Simulation summary

According to OFR2, MgW₄Ir₅ (P4/mmm) has a calculated band-gap energy of 0.0 eV.